| compound | space group | case | method | result |
|---|---|---|---|---|
| Pd4CdSc | F-43m, cubic | - | r²SCAN | lowest Γ-point phonon frequency excluding acoustic modes (imaginary reported as negative) -43.52 cm^-1 |
| W2Se3Te | P3m1, trigonal | - | optB88-vdW | lowest Γ-point phonon frequency excluding acoustic modes (imaginary reported as negative) 22.43 cm^-1 |
| SnCuZr6 | Pm-3, cubic | - | PET-OMat-S (machine-learned potential) | lowest Γ-point phonon frequency excluding acoustic modes (imaginary reported as negative) 92.86 cm^-1 |
| SnNiNb | F-43m, cubic | pressure: 3 GPa | HSE12s | lowest Γ-point phonon frequency excluding acoustic modes (imaginary reported as negative) 208.4 cm^-1 |
| ZrTlLiF6 | P312, trigonal | biaxially strained by +1.5% in the (0001) plane | r²SCAN | lowest Γ-point phonon frequency excluding acoustic modes (imaginary reported as negative) 48.67 cm^-1; mean high-frequency relative permittivity 2.283; direction-averaged n(0) 1.511; double refraction (n_e − n_o) 0.018 |
| Au5Ta | C2/m, monoclinic | biaxially strained by +3% in the (001) plane | GGA-PBEsol | lowest Γ-point phonon frequency excluding acoustic modes (imaginary reported as negative) 48.41 cm^-1 |
| CO2 | P42/mnm | at 4 GPa | LDA | lowest Γ-point phonon frequency excluding acoustic modes (imaginary reported as negative) 162.4 cm^-1 |
| PtPd2Nb | P4/mmm, tetragonal | - | HISS | lowest Γ-point phonon frequency excluding acoustic modes (imaginary reported as negative) 111.1 cm^-1 |
| Zn2SCl2 | P-3m1, trigonal | - | PET-OMat-S+D3(BJ) (machine-learned potential) | lowest Γ-point phonon frequency excluding acoustic modes (imaginary reported as negative) 42.03 cm^-1 |
| LaPdSi | P-6m2 | - | HISS+SOC | lowest Γ-point phonon frequency excluding acoustic modes (imaginary reported as negative) 105.3 cm^-1 |
| Pt2TiSe6 | P-3m1, trigonal | pressure: 8 GPa | rVV10 | lowest Γ-point phonon frequency excluding acoustic modes (imaginary reported as negative) 43.29 cm^-1 |
| Sb2Al3As5 | I-4m2, tetragonal | pressure: 3 GPa | GAM | lowest Γ-point phonon frequency excluding acoustic modes (imaginary reported as negative) -31.75 cm^-1 |
| ZnSr2O2Cl2 | I4/mmm, tetragonal | - | r²SCAN | lowest Γ-point phonon frequency excluding acoustic modes (imaginary reported as negative) 94.20 cm^-1 |
| ZnCd4O5 | I4, tetragonal | - | MACE-MPA-0 (machine-learned potential) | lowest Γ-point phonon frequency excluding acoustic modes (imaginary reported as negative) 102.9 cm^-1 |
| TiNb2MoN4 | P3m1 | - | r²SCAN | lowest Γ-point phonon frequency excluding acoustic modes (imaginary reported as negative) 132.4 cm^-1 |
| Sb6S3Se2Te4 | Cm | at 3 GPa | rVV10 | lowest Γ-point phonon frequency excluding acoustic modes (imaginary reported as negative) 30.70 cm^-1 |
| SrAs3 | C2/m, monoclinic | at the lattice parameters of SrP3 | MACE-MPA-0 (machine-learned potential) | lowest Γ-point phonon frequency excluding acoustic modes (imaginary reported as negative) 65.57 cm^-1 |
| CaSrOTe | P63mc, hexagonal | - | HISS | lowest Γ-point phonon frequency excluding acoustic modes (imaginary reported as negative) 47.89 cm^-1 |
| NaBrF2 | P63/mmc, hexagonal | pressure: 12 GPa | HSE06 | lowest Γ-point phonon frequency excluding acoustic modes (imaginary reported as negative) -80.10 cm^-1 |
| KHI2 | I4/mcm, tetragonal | biaxially strained by -1.5% in the (001) plane | GGA-PBEsol | lowest Γ-point phonon frequency excluding acoustic modes (imaginary reported as negative) 25.32 cm^-1; mean high-frequency relative permittivity 3.718; direction-averaged n(0) 1.928; double refraction (n_e − n_o) -0.322 |
| wurtzite BP | P63mc, hexagonal | biaxially strained by +1.5% in the (11-20) plane | GGA-PBEsol | lowest Γ-point phonon frequency excluding acoustic modes (imaginary reported as negative) 212.5 cm^-1 |
| CoMn | Pmma, orthorhombic | biaxially strained by +1% in the (001) plane | MEAM (force field) | lowest Γ-point phonon frequency excluding acoustic modes (imaginary reported as negative) 121.4 cm^-1 |
| ZnCuY2As2O2 | P-4m2, tetragonal | biaxially strained by +2.4% in the (110) plane | GGA-PBEsol | lowest Γ-point phonon frequency excluding acoustic modes (imaginary reported as negative) 46.38 cm^-1 |
| Pd3Au | I4/mmm | at 4 GPa | EAM (force field) | lowest Γ-point phonon frequency excluding acoustic modes (imaginary reported as negative) 119.4 cm^-1 |